Mo4P3 (space group Pnma, orthorhombic) / r2SCAN / Mo 4d projected DOS at the Fermi level (states/eV per Mo atom): 0.77 / P 3p projected DOS at the Fermi level (states/eV per P atom): 0.082
Y2Pd2Bi (space group P4/mbm, tetragonal) / r2SCAN / Y 4d projected DOS at the Fermi level (states/eV per Y atom): 0.80 / Pd 4d projected DOS at the Fermi level (states/eV per Pd atom): 0.15 / Bi 6s projected DOS at the Fermi level (states/eV per Bi atom): 0.043 / Bi 6p projected DOS at the Fermi level (states/eV per Bi atom): 0.48
HfTiIr (space group Imma, orthorhombic) / r2SCAN / Hf 5d projected DOS at the Fermi level (states/eV per Hf atom): 0.63 / Ti 3d projected DOS at the Fermi level (states/eV per Ti atom): 0.88 / Ir 5d projected DOS at the Fermi level (states/eV per Ir atom): 0.23
La2MnSi2 (space group C2/m, monoclinic) / r2SCAN / La 5d projected DOS at the Fermi level (states/eV per La atom): 0.11 / La 4f projected DOS at the Fermi level (states/eV per La atom): 0.012 / Mn 3d projected DOS at the Fermi level (states/eV per Mn atom): 0.091 / Si 3p projected DOS at the Fermi level (states/eV per Si atom): 0.050
TiV2Sn (space group P4_2/mmc, tetragonal) / r2SCAN / Ti 3d projected DOS at the Fermi level (states/eV per Ti atom): 1.03 / V 3d projected DOS at the Fermi level (states/eV per V atom): 0.62 / Sn 5s projected DOS at the Fermi level (states/eV per Sn atom): 0.011 / Sn 5p projected DOS at the Fermi level (states/eV per Sn atom): 0.13
MgCo6As2P2 (space group Amm2) / r2SCAN / Co 3d projected DOS at the Fermi level (states/eV per Co atom): 0.60 / As 4s projected DOS at the Fermi level (states/eV per As atom): 0.020 / As 4p projected DOS at the Fermi level (states/eV per As atom): 0.18 / P 3p projected DOS at the Fermi level (states/eV per P atom): 0.21
Ca2LaNi8Pt (space group R-3m) / r2SCAN / Ca 3d projected DOS at the Fermi level (states/eV per Ca atom): 0.15 / La 5d projected DOS at the Fermi level (states/eV per La atom): 0.30 / La 4f projected DOS at the Fermi level (states/eV per La atom): 0.044 / Ni 3d projected DOS at the Fermi level (states/eV per Ni atom): 0.64 / Pt 5d projected DOS at the Fermi level (states/eV per Pt atom): 0.23
LaRh6GeSb3 (space group P-6m2, hexagonal) / r2SCAN / La 5d projected DOS at the Fermi level (states/eV per La atom): 0.40 / La 4f projected DOS at the Fermi level (states/eV per La atom): 0.059 / Rh 4d projected DOS at the Fermi level (states/eV per Rh atom): 0.68 / Ge 4s projected DOS at the Fermi level (states/eV per Ge atom): 0.011 / Ge 4p projected DOS at the Fermi level (states/eV per Ge atom): 0.22 / Sb 5s projected DOS at the Fermi level (states/eV per Sb atom): 0.035
CaPt3As (space group I4mm, tetragonal) / r2SCAN / Ca 3d projected DOS at the Fermi level (states/eV per Ca atom): 0.32 / Pt 5d projected DOS at the Fermi level (states/eV per Pt atom): 0.42 / As 4s projected DOS at the Fermi level (states/eV per As atom): 0.082 / As 4p projected DOS at the Fermi level (states/eV per As atom): 0.47
antiperovskite Sc3AlC (space group Pm-3m) / r2SCAN / Sc 3d projected DOS at the Fermi level (states/eV per Sc atom): 0.14 / Al 3p projected DOS at the Fermi level (states/eV per Al atom): 0.041 / C 2p projected DOS at the Fermi level (states/eV per C atom): 0.003
Sr2IrGe2 (space group C2/m, monoclinic) / r2SCAN / Sr 4d projected DOS at the Fermi level (states/eV per Sr atom): 0.38 / Ir 5d projected DOS at the Fermi level (states/eV per Ir atom): 0.57 / Ge 4s projected DOS at the Fermi level (states/eV per Ge atom): 0.024 / Ge 4p projected DOS at the Fermi level (states/eV per Ge atom): 0.47
Ba6RhPtAu (space group P-31c, trigonal) / r2SCAN / Ba 5d projected DOS at the Fermi level (states/eV per Ba atom): 0.56 / Rh 4d projected DOS at the Fermi level (states/eV per Rh atom): 0.13 / Pt 5d projected DOS at the Fermi level (states/eV per Pt atom): 0.047 / Au 5d projected DOS at the Fermi level (states/eV per Au atom): 0.014